Simulation summary

Q: What does G0W0 from r2SCAN give for ClI2Sb (space group P-1) (start: r²SCAN, carriers: both)?
A: The G₀W₀ conduction-band effective mass in the light-mass direction is 0.52 m_e, the G₀W₀ conduction-band effective mass in the heavy-mass direction is 4.79 m_e, the assured electron density-of-states effective mass (G0W0) is 1.54 m_e, the G₀W₀ conduction-band complexity factor is 1.7, the assured n-type complexity factor calculated with G0W0 is 1.7 and the G0W0 hole effective mass along the lightest direction is 0.58 m_e.